Compound	Symmetry	Case	expt.	Theory	Result
Cd1 Te3 Zn2	I-4m2	(100) surface plane, 4.4 Å thin film	-	DFT-r2SCAN	E_vac − E_CBM 3.09 eV
ZrTiN	Cmmm	(010) surface, 7.7 Å film	-	DFT-PBE	work function Φ 3.35 eV
C2 Hf3 N1	-	film, in (001) orientation,, thickness ≈ 14 Å, B substituted for the outermost C	-	DFT-PBEsol	work function Φ 4.69 eV
monoclinic HfO2	-	(010) surface plane, 5.2 Å thin film	HfO2 (phase not stated): electron affinity 2.5 eV	DFT-PBE	E_vac − E_CBM 2.00 eV